Computed values

compound	case	functional	remark	result
bare α-Al2O3(0001)	F atom (in CF; bonded to C) of reacted CF2 (split into CF (on Al and O) and F (on Al)), coverage 0.73 per nm²	r2SCAN ΔSCF on r2SCAN+rVV10 geometries	not checked against measurements; other products may be lower	core-level F 1s binding-energy shift (relative to F bonded to C in gaseous CF2) -2.82 eV; initial-state part of the F 1s shift (relative to F bonded to C in gaseous CF2) -0.92 eV; final-state (screening) part of the F 1s shift (relative to F bonded to C in gaseous CF2) -1.90 eV
dehydrated amorphous SiO2 with strained, exposed Si sites and 1.4 free OH/nm²	F atom (bonded to B; one of 3 alike) of intact adsorbed BF3, surface coverage 0.69 nm⁻²	PBEsol ΔSCF on r2SCAN+rVV10 geometries	not checked against measurements; one small patch, and a learned potential made the glass; the surface is metastable, as it has a lower form; at best metastable, as a reacted form is lower	core-level F 1s binding-energy shift (relative to F bonded to B in gaseous BF3) -3.50 eV